Simulation summary

sodium aluminum telluride NaAlTe2 [I4/mcm, #140] by an optimally tuned hybrid (PBE-based) => tuned short-range exact-exchange mixing parameter 36.2 %, WF spread Ω for the orbital used to tune the hybrid 2.93 Å²
K3GeTe3 [C2/c, #15] by an optimally tuned hybrid (PBE-based) => tuned short-range exact-exchange mixing parameter 36.5 %, WF spread Ω for the orbital used to tune the hybrid 2.96 Å²
strontium hafnium oxide Sr2Hf3O8 [C2/m, #12] by an optimally tuned hybrid (PBE-based) => tuned short-range exact-exchange mixing parameter 28.1 %, WF spread Ω for the orbital used to tune the hybrid 1.10 Å²
scheelite-type sodium perrhenate by an optimally tuned hybrid (PBE-based) => tuned short-range exact-exchange mixing parameter 26.5 %, WF spread Ω for the orbital used to tune the hybrid 3.76 Å²
Y2SiO4(CO3) [P-1, #2] by an optimally tuned hybrid (PBE-based) => tuned short-range exact-exchange mixing parameter 33.8 %, WF spread Ω for the orbital used to tune the hybrid 1.48 Å²
pyrite-type GeN2 [Pa-3] by an optimally tuned hybrid (PBE-based) => tuned short-range exact-exchange mixing parameter 18.2 %, WF spread Ω for the orbital used to tune the hybrid 1.92 Å²
strontium gallium phosphide Sr3GaP3 [Cmce, #64] by an optimally tuned hybrid (PBE-based) => tuned short-range exact-exchange mixing parameter 24.5 %, WF spread Ω for the orbital used to tune the hybrid 3.37 Å²
rubidium bismuth oxide RbBiO2 [C2/c, #15] by an optimally tuned hybrid (PBE-based) => tuned short-range exact-exchange mixing parameter 20.6 %, WF spread Ω for the orbital used to tune the hybrid 1.28 Å²